Calculated properties

formula	system	functional	remark	direct multiphonon hole capture cross-section at room temperature, charge state 0 [cm²]
monoclinic hafnia	sulfur at the oxygen position, O site with 3 Hf ligands, mean bond length 2.08 Å, net spin moment 1 μB when the charge is +1 and 0 μB when it is 0	HISS + one-dimensional multiphonon theory with HSE06 coupling	it has rearranged away from the named sites; one charge is never the lowest (negative U); the host also self-traps holes; depends on where the coupling is taken; such values missed their lab check badly, and real capture can be far faster	1.8e-17